compound & space group & method & remark & result \\
\hline
Tm2MgSe4 & Fd-3m & r²SCAN+rVV10 & 4f levels left out & linear pressure coefficient of Eg -26.0 meV/GPa; calculated dE_g/d ln V 1.59 eV; calculated derivative of the smallest direct gap with respect to ln V 1.59 eV; bulk modulus (K) 61.3 GPa \\
CdPF₆Cl & No. 1 & r²SCAN+rVV10 shifted to the HSE06 gap & - & long-wavelength limit of the optical refractive index n∞ 1.55; optical permittivity ε_opt 2.41; n(589 nm) 1.57; optical birefringence (λ → ∞) 0.133; 589 nm birefringence 0.147; νd 54 \\
Sr2PtO4 & Pbam & r²SCAN & - & VB1–VB2 splitting 0.28 eV \\
CdPbCa₂Cl₈ & No. 10 & r²SCAN+rVV10 & - & 6s orbital population per Pb atom (occupied states) 2.0; centre of gravity of the occupied Pb 6s states with respect to the top of the valence band -5.73 eV; 6p orbital population per Pb atom (occupied states) 1.2; 4d orbital population per Cd atom (occupied states) 10; centre of gravity of the occupied Cd 4d states with respect to the top of the valence band -7.02 eV; 3p orbital population per Cl atom (occupied states) 5.7 \\
EuAl₃B₄O₁₂ & No. 5 & r²SCAN & - & magnetic polarization J 0.38 T \\
FeCsP₂O₇ & No. 14 & r²SCAN+U & - & shear elastic modulus 40.6 GPa; Young's modulus E 100 GPa; Poisson ratio (ν) 0.23; crystallographic density Dx 3.83 g/cm3; bulk modulus (K) 61.8 GPa; A^U 0.19 \\
SrYAuTe3 & Pnma & r²SCAN+rVV10 & - & avg. Bader charge (Sr) 1.50 e; avg. Bader charge (Y) 1.87 e; avg. Bader charge (Au) -0.48 e; avg. Bader charge (Te) -0.96 e \\
CaZn₂(AsO₄)₂·4H₂O & No. 7 & HSE & - & calculated minimum direct band gap 5.36 eV; calculated SOC-corrected band gap 5.32 eV \\